[LDA] polar Pca2₁ phase of ZrO2 with 3.12 cat.% Mg and compensating vacancies on 1.56% of O sites, (001) film, -2% biaxial strain, one Zr31MgO63 SQS, lowest-barrier unconstrained switching path found, 32 f.u. (remark: not checked against measurements; the path passes a structure below both polar states): switching barrier = 28.2 meV per formula unit
[r2SCAN] Al–Ce co-doped polar o-phase ZrO2 (Pca2_1) with Al on 6.25% and Ce on 3.12% of cation sites, compensated by vacancies on 1.56% of O sites, zero stress, single Zr29Al2CeO63 SQS cell, homogeneous polarization switching with polar and spacer layers interchanged (remark: not checked against measurements): switching barrier = 29.3 meV per formula unit, energy of the reversed state relative to the start, with the dopants left in place = 18.3 meV per formula unit, spontaneous polarization (half the charge switched along c) = 42.6 μC/cm²
[HSE06 on r²SCAN+rVV10 geometries] polar Pca2₁ phase of Hf0.5Zr0.5O2 with 3.12 cat.% Ca and compensating vacancies on 1.56% of O sites, uniform cation-plane-crossing switching path through Pbcm (oxygen crosses), (001) film, ε_biax = -3%, one quasirandom Zr16Hf15CaO63 cell (remark: not checked against measurements): switching barrier = 135.5 meV per formula unit
[LDA] polar Pca2₁ phase of Hf0.5Zr0.5O2 with 6.25 cat.% Ga and compensating vacancies on 1.56% of O sites, (001) epitaxial film, biaxial strain of -3%, alloy modelled by one Hf15Zr15Ga2O63 SQS, spatially uniform switching where the spacer layers turn polar and the polar layers turn into spacers (remark: not checked against measurements): switching barrier = 49.9 meV per formula unit, energy of the reversed state relative to the start, with the dopants left in place = 34.1 meV per formula unit, spontaneous polarization (half the charge switched along c) = 55.6 μC/cm²
[HSE06 on r²SCAN+rVV10 geometries] Ce-doped polar orthorhombic ZrO2 (Pca2₁) with Ce on 6.25% of cation sites, (001) film, 0% biaxial strain, one Zr30Ce2O64 SQS, lowest-barrier unconstrained switching path found, 32 f.u. (remark: not checked against measurements): switching barrier = 31.5 meV per formula unit
[LDA] wurtzite GaN with substitutional Ca on 12.5% of cations, charge-compensated by N vacancies on 4.17% of the N sublattice, no applied stress, one quasirandom Ga42Ca6N46 supercell, single-domain homogeneous reversal by way of the h-BN-type structure (remark: not checked against measurements): switching barrier = 325.5 meV per formula unit, energy of the reversed state relative to the start, with the dopants left in place = -5.6 meV per formula unit, spontaneous polarization (half the charge switched along c) = 115.6 μC/cm²
[HSE06 on r²SCAN+rVV10 geometries] polar Pca2₁ phase of ZrO2 with 3.12 cat.% Ca and compensating vacancies on 1.56% of O sites, (111) epitaxial film, biaxial strain of +1%, alloy modelled by one Zr31CaO63 SQS, spatially uniform switching where the spacer layers turn polar and the polar layers turn into spacers (remark: not checked against measurements): switching barrier = 35.1 meV per formula unit
[r2SCAN] wurtzite GaN with Sc on 33.3% of the cation sites, with the dopants filling whole columns along c, stress-free, Ga32Sc16N48 cell, uniform polarization reversal through the layered hexagonal structure (remark: not checked against measurements): switching barrier = 223.7 meV per formula unit, energy of the reversed state relative to the start, with the dopants left in place = -0.1 meV per formula unit
[LDA] wurtzite GaN doped with 41.7% Sc on the cation sites, (0001) film, -3% biaxial strain, one Ga28Sc20N48 SQS, lowest-barrier unconstrained switching path found, 48 f.u. (remark: not checked against measurements): switching barrier = 85.0 meV per formula unit
[r2SCAN] Sn-doped polar orthorhombic ZrO2 (Pca2₁) with Sn on 18.8% of cation sites, fully relaxed, one Zr26Sn6O64 SQS, uniform shift-across (SA) switching path through Pbcm, O passing through the cation planes (remark: not checked against measurements): switching barrier = 149.7 meV per formula unit, energy of the reversed state relative to the start, with the dopants left in place = 1.6 meV per formula unit, spontaneous polarization (half the charge switched along c) = 79.9 μC/cm²
[r2SCAN] La–Ge co-doped polar o-phase ZrO2 (Pca2_1) with La on 6.25% and Ge on 3.12% of cation sites, compensated by vacancies on 1.56% of O sites, zero external stress, single Zr29La2GeO63 SQS cell, concerted ferroelectric switching via tetragonal geometry (remark: not checked against measurements; probably an upper bound): switching barrier = 25.6 meV per formula unit
[r²SCAN+rVV10] polar orthorhombic (Pca21) HfO2 with Ce on 6.25% of the cation sites, with the dopants filling adjacent cation planes in turn, normal to the polar phase's c axis, stress-free, Hf30Ce2O64 cell, lowest unconstrained path found for polarization reversal in 32 formula units (remark: not checked against measurements): switching barrier = 63.3 meV per formula unit